rev-vdW-DF2 gives an ordered monolayer of the thiol C18H38S (R-SH → RS* + H*, R = octadecyl, H* on a surface anion) on bare (110) surface of RuO2 (2.55 molecules per nm², 1 per cell) (remark: not checked against measurements; r2SCAN+rVV10's magnetism here may be an artefact) a work function of the surface without the monolayer of 5.67 eV. r2SCAN gives La diffusion by exchange with a vacancy in W (Pm-3n, No. 223) (on W's site, paired with a vacancy of W) a Bader charge of La in the lowest-energy configuration of 1.00 e, a m_La, lowest-energy state of 0 μB, a defect-induced volume change upon relaxation, lowest-energy state of 1.6 Å3 and a d_min(La-W) in the lowest-energy configuration of 2.71 Å. rev-vdW-DF2 predicts that a 6-atom Ni cluster on bare wurtzite ZnO(10-10) (lowest form found, unreacted with the surface) (remark: the same calculation in r2SCAN+rVV10 missed its lab check; the intact adatom is only metastable) has an average adatom–adatom binding energy per atom of the cluster, isolated-adatom reference (positive = attractive) of 0.97 eV and a detachment energy of one atom to an isolated adatom of 1.17 eV. HSE06-D3(BJ)//r²SCAN+rVV10 with a CCSD(T) cluster correction predicts that the reaction O-H* + O-Sn(OMe)3* → (O)2Sn(OMe)2* + MeOH (later ligand exchange; following O-H* + Sn(OMe)4 → O-Sn(OMe)3* + MeOH; the grafted Sn is bonded to one O and one OH of the surface) on amorphous SiO2 surface with 4.1 OH groups per square nanometer (1.45 nm² cell) (remark: not checked against measurements; one patch of a glass that a learned potential made) has a reaction energy to the separated products of 0.72 eV, a reaction energy to the adsorbed products, before desorption of -0.07 eV and an energy cost of releasing the product molecule from the surface into the gas phase of 0.79 eV. PBEsol gives rock salt Al0.67Sc0.33N with P on 2.08% of the anion sites (stress-free, one quasi-random Al32Sc16PN47 cell) (remark: not checked against measurements) an a-axis lattice constant of 4.236 Å. PBEsol ΔSCF on HSE06+D3(BJ) geometries predicts that an O atom (bonded to 3 Hf at 2.01 to 2.28 Å; 2.4 Å from the defect's centre; 3.7 Å into the amorphous HfO2 from the interface) at an O vacancy (charge +2; 2.1 Å into the amorphous HfO2 from the interface) in a stack of a-HfO2-coated WS2 monolayer (remark: atoms' shifts narrowly missed their lab check; one small model of the interface; includes a wider rearrangement of the stack) has an O 1s BE shift (reference: mean peak position inside the amorphous HfO2, defect absent) of 0.64 eV, an initial-state term of the O 1s XPS chemical shift, measured from the mean peak position within the amorphous HfO2 layer of the model without the defect of 0.69 eV and an O 1s binding energy shift arising from final-state effects, relative to the average line inside the amorphous HfO2 in the absence of the defect of -0.05 eV. HSE06 gives V_Ge near the SiO2/Si0.75Ge0.25(110) interface with Si0.75Ge0.25 coherently strained to Si (4.8 Å into the Si0.75Ge0.25 from interface 1, at a site bonded to 1 Ge + 3 Si) (remark: one site in one model; one charge is only metastable; a nearby site is lower; a lower state of another sort isn't counted; this method missed its lab check) a thermodynamic charge-state transition energy (+1/0) from the valence band top of Si0.75Ge0.25 of -0.34 eV, a (+1/0) charge transition level below the CBM of Si0.75Ge0.25 of 1.23 eV, a defect level (+1/0) above E_V of a-SiO2 of 3.48 eV and a trap level (+1/0) below E_C of a-SiO2 of 3.99 eV. r²SCAN+rVV10 gives the band of the bend of SiH bonded to three Si (mixed with the symmetric Si-C stretch of CH3 bonded to Si; 2 modes per cell) at the reacting site after the step Si-H* + SiMe3Cl → Si-SiMe3* + HCl on Si(100)-(2×1), with one H on each dimer atom (1.2 nm² cell) (remark: the product may have lower forms) a lower end of the band's harmonic frequency range of 607 cm⁻¹ and a max. harmonic freq. in the band of 631 cm⁻¹.